Calculated properties

lithium chromium chloride Li2CrCl4 (space group C2/m) | r²SCAN+U | u_rms(Cl) along a at 298 K 0.137 Å | RMS atomic displacement (Cl, b axis, 298 K) 0.119 Å | rms thermal displacement of Cl atoms parallel to c at 298 K 0.137 Å
CaZnOSe (space group P63mc), at 300 K | r2SCAN meta-GGA | lattice thermal conductivity along the a axis within a single 100 nm grain 4.3 W/mK | b-axis κ_ph within one 100 nm crystallite 4.3 W/mK | lattice thermal conductivity along the c axis within a single 100 nm grain 2.4 W/mK
Ga7AlAs8 (space group F-43m), electrons | r²SCAN with spin–orbit coupling | Seebeck coefficient at 600 K and a carrier concentration of 1e+18 cm⁻³ -258 μV/K | Seebeck coefficient at 600 K and a carrier concentration of 1e+19 cm⁻³ -135 μV/K | Seebeck coefficient at 600 K and a carrier concentration of 1e+20 cm⁻³ -120 μV/K
P2TeO7 (space group P-1) | r2SCAN meta-GGA | ω_LO,max 1288 cm-1
D019 Ni3In, at 300 K | r2SCAN meta-GGA | upper cut-off frequency enclosing 50% of the integrated spectral thermal conductivity κ(ω) 72 cm-1 | upper cut-off frequency enclosing 90% of the integrated spectral thermal conductivity κ(ω) 190 cm-1
MoP2 (space group Cmc21) | r2SCAN meta-GGA | plasma energy ħω_p 2.1 eV | rms Fermi velocity √⟨v_F²⟩ 0.38 ×10⁶ m/s | ω_log 30 meV | root-mean-square phonon energy ħω_2 weighted by electron–phonon coupling 35 meV | EPC constant λ × second moment of the phonon energy ⟨ω²⟩ 220 meV² | phonon energy at 50% of the integrated e-ph coupling strength λ 29 meV
intermetallic CaBi2 (space group Cmcm) | r²SCAN with spin–orbit coupling (remark: The undoped crystal's own electrons and holes change the coefficient by 10 μV/K or more up to 10²¹ per cm³ at 300 K, up to 10²¹ at 600 K and up to 10²¹ at 900 K, and the second set's often at heavier doping and lower temperature too. Those values, of which some even have their sign reversed, hang on the overlap, and on giving electrons and holes the same relaxation time. r2SCAN can close a real gap) | Seebeck coefficient S_c of the undoped material at 300 K -27 μV/K | Seebeck coefficient S_c of the undoped material at 600 K -40 μV/K | Seebeck coefficient S_c of the undoped material at 900 K -43 μV/K
intermetallic Sr3Al2Sn2 (space group Immm) | PBEsol with spin–orbit coupling | plasma energy ħω_p 2.3 eV | rms Fermi velocity √⟨v_F²⟩ 0.47 ×10⁶ m/s | total DOS at the Fermi level (both spins) 0.29 per eV per atom | electron–phonon coupling constant λ 0.28 | λ_tr 0.29 | energy below which phonons contribute 50% of the transport coupling constant λ_tr 12 meV